amorphous phase of In-Ga-Zn-O with 3:2:1 cation stoichiometry, O atom (bonded to 1 In, 1 Ga and 1 Zn; 3.26 Å from the defect) at interstitial H (charge +1; as a hydroxyl; nearest metals Ga at 2.4 Å, Zn at 2.5 Å, Ga at 3.1 Å, In at 3.2 Å and Zn at 3.7 Å) | r²SCAN (remark: not checked against measurements; a learned potential made the glass; without the cell's charged background, about 0.2 eV higher per unit of positive charge; with the core hole its sign may differ) | initial-state O 1s binding-energy shift (relative to its element's mean in the defect-free film) -0.69 eV | initial-state O 1s binding-energy shift (relative to the same atom without the defect) 0.04 eV
periodic (001) heterostructure of rutile-structured TiO2 and GeO2, 1 and 1 cation planes in turn, stress-free, space group Cmmm, the ideal rutile cell's axes a ≤ b | PBEsol on r2SCAN+rVV10 geometries (remark: this method missed its lab check) | optical permittivity along a 5.53 | optical permittivity along b 5.53 | optical permittivity along c 6.76
SiH3SiH2 adsorbed on the Mo(110) surface precovered with 10.7 × 10^14 Si atoms/cm², 1.12 nm² cell | RPBE//rev-vdW-DF2 (remark: the same calculation in rev-vdW-DF2 missed its lab check on clean surfaces) | formation energy (against SiH4(g) and H2(g)) -0.25 eV | change in adsorption energy from the clean surface (positive if weaker) 1.35 eV
w-aluminum nitride, C_N center, charge +2, spin 1/2, about Cs symmetry, nucleus: Al with 4 N at 1.86 to 2.01 Å, 3.02 Å from the atom with the most spin, mean of 2 alike | DD-PBE0 on HSE06 geometries (remark: this charge is never the stable one; the ground state is unsure) | quadrupole coupling eQVzz/h of ²⁷Al 10.6 MHz | net spin on the atom (in its Voronoi cell) 0.013 electrons
dissociative ionization of gas-phase AlH3(CO) by electron impact to give AlH2(CO)⁺ + H + 2e⁻ | CCSD(T)//ωB97X-D3(BJ) (remark: not checked against measurements) | thermochemical threshold energy at 0 K 10.10 eV
bare Cu(100), ordered monolayer of the thiol C2H6S (R-SH → RS* + ½ H2, R = ethyl), 4.51 molecules per nm², 2 per cell | rev-vdW-DF2 (remark: this kind of calculation missed its lab check; without the metal adatoms that real thiolates bind) | monolayer thickness (from the uncoated surface's top atom to the molecules', not counting H) 3.7 Å
gas-phase reaction Zr(vinyl)Cl3 → ZrCl3 + vinyl | PBE0-D3(BJ) | Zr-C distance to the leaving ligand in the reactant 2.143 Å | total Wiberg-Mayer bond order to the leaving ligand 0.87 | relaxed force constant of the bond that breaks 245 N/m | Bader charge on the leaving ligand in the reactant -0.45 e | electronic dissociation energy to unrelaxed fragments 372 kJ/mol
CHC(O)O adsorbed on Ir(111) | rev-vdW-DF2 | shortest bond from adsorbate C to surface Ir 2.08 Å | shortest bond from adsorbate O to surface Ir 2.00 Å | C-H bond length within the adsorbate 1.10 Å | C-C bond length within the adsorbate 1.51 Å | longest C-O bond length within the adsorbate 1.34 Å
NiAl(110) (clean surface), Si atom (bonded to H and N, and to 2 Ni of the surface) of intact adsorbed SiH3(NMe2), coverage 1.08 per nm² | r2SCAN on r2SCAN+rVV10 geometries | Bader charge of Si (ground state) 1.98 e | Bader charge of Si (with the core hole, counting its charge) 0.89 e | adsorbate's gain of Bader electrons with the core hole (which overstates the charge transfer) 1.60
N on O's site in amorphous Ga-Zn oxide (Ga:Zn = 1:1), at an O site originally bonded to Ga at 1.80 Å, Ga at 1.83 Å, Zn at 1.95 Å | HSE (remark: a learned potential made the glass; not checked against measurements, and a related check on crystals missed; the RPA puts such levels lower in energy; one site in one model) | transition level below conduction band (+1/-1) 1.09 eV
a-Si3N4 with an areal density of 4.3 per nm² for NH2 and 4.3 per nm² for NH, reaction N-H* + MoCl5 → N-MoCl4* + HCl at a full inhibitor layer of trichloro(propyl)silane (bound by Si(nPr)Cl3 + H* → SiC3H7Cl2* + HCl; 2.6 per nm²), less one molecule per cell,, 1.16 nm² cell, gas at 10 Pa | transition-state theory on optB88-vdW//r2SCAN+rVV10 (remark: not checked against measurements; from a constrained structure, not a true saddle; its edge-sharing tetrahedra may be unusually reactive; one patch of a glass that a learned potential made; the slab has a lower form; with estimated vibrations) | Arrhenius activation energy of the reaction from the adsorbed state (400 °C) 1.22 eV | log10 of the rate constant of the reaction from the adsorbed state in s⁻¹ (400 °C) 4.1 | log10 of the reaction probability per collision (400 °C) -9.2
dissociative electron attachment to gas-phase NbF5(NH3) giving NbF4(NH3)⁻ (a weakly bound complex of fragments) + F | ωB97M-V//ωB97X-D3(BJ) (remark: not checked against measurements) | thermochemical threshold energy at 0 K 4.53 eV
Ti-substituted Pca2₁ HfO2, 3.12% of cation sites, stress-free, one quasi-random Hf31TiO64 cell, single domain, axis 1 the long one and 3 along the polarization as counted from fluorite | HSE (remark: not checked against measurements) | elastic constant C11 343 GPa | elastic constant C22 413 GPa | elastic constant C33 406 GPa | elastic constant C23 124 GPa | elastic constant C13 88 GPa | elastic constant C12 125 GPa
CH3C(C)CH3 on Si-terminated Mo5Si3(110) | r2SCAN+rVV10//rev-vdW-DF2 (remark: the same calculation in rev-vdW-DF2 missed its lab check) | formation energy (against CH4(g) and H2(g)) 3.23 eV
TaF5 adsorption on OH- and H-covered Si(100)-2×1, one OH and one H per dimer, all OH on the same side of the row, coverage 0.85 per nm², intact | r2SCAN+rVV10 | deformation energy of the surface 0.27 eV | deformation energy of the adsorbate 0.54 eV | interaction energy of the deformed adsorbate and surface -2.33 eV | nonlocal dispersion term of the adsorption energy -0.29 eV | zero-point energy change on adsorption 0.01 eV | highest harmonic wavenumber of the adsorbate 726 cm-1
HZO (#7), Y_Hf center, polar orthorhombic phase, Hf and Zr in alternate (001) planes, charge -1 | r²SCAN | Bader charge of Hf (one atom 3.6 Å from the defect's centre) 2.65 e | Bader charge of Zr (one atom 3.7 Å from the defect's centre) 2.66 e | Bader charge of Hf (one atom 3.8 Å from the defect's centre) 2.64 e